tetragonal Pt2Si (#139), C at an interstitial site by RPBE (remark: not checked against measurements; a host atom left its site as it relaxed) => formation energy above that of the most favorable C site, at the Pt-rich extreme where the formation energy of a native defect falls to zero 0.85 eV, formation energy above that of the most favorable C site, at the Si-rich extreme where the formation energy of a native defect falls to zero 0.79 eV, formation energy relative to the most stable C site, at the midpoint of the chemical potential range 0.10 eV
tetragonal LaSi2 (#141), C at an interstitial site by DFT (PBEsol) (remark: not checked against measurements) => formation energy above that of the most favorable C site, at the La-rich extreme where the formation energy of a native defect falls to zero 0.72 eV, formation energy above that of the most favorable C site, at the Si-rich extreme where the formation energy of a native defect falls to zero 0.00 eV, formation energy relative to the most stable C site, at the midpoint of the chemical potential range 0.00 eV